First-principles data

## AlSb, point defect Au(Al), site fraction 1/27
DFT-r2SCAN results
energy of substitution: 1.58 eV

## Sc6Se2S3 (C2/m), point defect P(S) (site 2 of 2), site fraction 1/9
DFT (LDA) results
remark: doubtful: it includes the strain energy of another functional's geometry
energy of substitution: 0.84 eV